First-principles data

- trigonal K₂SnS₆O₂₁ [P3̄, trigonal]: DFT (r2SCAN) dNN(S–O) 1.42 angstrom, dNN(Sn–O) 2.04 angstrom, dNN(K–O) 2.73 angstrom
- CuCoGeS4 [Imma]: DFT (r2SCAN) EFG tensor eigenvalue Vzz for Cu 0.51 ×10²¹ V/m², asymmetry parameter η of the Cu EFG tensor 0.45, Cu quadrupolar coupling magnitude 2.70 MHz, Cu NQR frequency ν_NQR (highest line) 1.40 MHz, EFG tensor eigenvalue Vzz for Co 1.38 ×10²¹ V/m², asymmetry parameter η of the Co EFG tensor 0.76
- monoclinic Sr₁₀Ca [C2/m, monoclinic]: DFT (r2SCAN) Sr-4d N(EF) per eV per Sr atom 0.54, Ca-3d N(EF) per eV per Ca atom 0.33
- SrFe(SeO4)2 [P-1]: r2SCAN+U mean Fe spin magnetic moment including the spin polarization it induces 4 μ_B
- orthorhombic MnRhZn₄ [Immm, orthorhombic]: DFT (r2SCAN) Mn 3d orbital occupancy per atom 5.7, occupied Mn 3d band centre relative to EF -3.27 eV, Rh 4d orbital occupancy per atom 8.7, occupied Rh 4d band centre relative to EF -2.51 eV, Zn 3d orbital occupancy per atom 10, occupied Zn 3d band centre relative to EF -7.73 eV
- Tl2SrPaBr8 [P2/m]: r2SCAN+rVV10 conduction-band density-of-states effective mass 7.1 mₑ, conduction-band effective DOS at 300 K 4.7e+20 cm⁻³, energy offset of the next same-spin conduction band 0.00 eV, energy distance to the bottom of the conduction band of opposite spin 0.48 eV, hole density-of-states effective mass 18 mₑ, valence-band effective DOS at 300 K 1.9e+21 cm⁻³
- rhombohedral CaPd(CO₃)₂ [R3̄, rhombohedral]: DFT (r2SCAN) separation of the two highest valence bands in the VBM spin channel 0.03 eV
- monoclinic LiCa₂LaSe₄ [P2/m, monoclinic]: r2SCAN+rVV10 mean atomic volume 26.0 Å^3/atom
- tetragonal CaIr₄Zn₈ [I4/mmm, tetragonal]: DFT (r2SCAN) N(EF) with SOC 0.36 per eV per atom, cohesive energy per atom with spin-orbit coupling (SOC) 3.38 eV/atom
- monoclinic Li(H₂SeO₃)(HSeO₃) [Pc, monoclinic]: DFT (r2SCAN) valence-band separation Ev1 − Ev2 0.17 eV
- tetragonal TiRh₅Ga₂ [I4/mmm, tetragonal]: DFT (r2SCAN) real part of the dielectric function at 633 nm 3.3, optical dielectric constant (imaginary part, 633 nm) 36
- monoclinic MgV₂O₂F₆ [C2, monoclinic]: r2SCAN+U energy above the convex hull 90 meV per atom, mass density 3.24 g/cm³
- Cs3Mn2O4 [P21/c]: r2SCAN+U maximum integrated spin magnetization within an atomic sphere 3.90 μ_B, splitting between spin-up and spin-down bands averaged over the top 1 eV of filled states 0.003 eV, avg. spin splitting (CBM to CBM + 1 eV) 0.004 eV, energy change from the most favourable altermagnetic order to the most favourable competing order 0.0 meV per magnetic atom
- Ca3Ag4Au4 [Immm]: DFT (r2SCAN) real part of the dielectric function at 633 nm -12, optical dielectric constant (imaginary part, 633 nm) 13
- trigonal Bi₄InTe₇ [P3̄m1, trigonal]: r2SCAN+rVV10 volume-normalised absorption cross-section of a small spherical particle in water over 400–700 nm 6.4 μm²/μm³, volume-normalised absorption cross-section of a small spherical particle in water over 700–1350 nm 2.2 μm²/μm³
- CuZn5 [Cm]: DFT (r2SCAN) heat of formation -0.06 eV/atom